| Formula | Case | Functional | Remark | Reactant adsorption energy (negative if bound) [eV] | E_rxn (non-interacting reactants to non-interacting products) [eV] | Energy of the adsorbed products relative to the separated reactants, prior to desorption [eV] | Desorption energy E_des of the gaseous product [eV] |
|---|---|---|---|---|---|---|---|
| α-cristobalite SiO2(101) with 4.9 single silanols per nm² | reaction O-GeMe3* + H → O-GeMe2* + CH4 (ligand's removal by a hydrogen atom; following O-H* + GeMe4 → O-GeMe3* + CH4; the grafted Ge is bonded to one O of the surface), 1.63 nm² cell | HSE06-D3(BJ)//r2SCAN+rVV10 | not checked against measurements | 0.00 | -1.08 | -1.27 | 0.19 |